At the DD-PBE0 on HSE06 geometries level, Be on Ga's site next to a vacancy of As in zinc-blende GaAs in F-43m (charge +1, spin 1/2, about Cs symmetry, nucleus: As with 4 Ga at 2.45 to 2.46 Å, 6.19 Å from the atom with the most spin) (remark: this charge is never the stable one) shows an arsenic-75 quadrupolar coupling constant C$_Q$ of -4.50 MHz and a net unpaired spin inside the atomic Voronoi polyhedron of 0.013 electrons.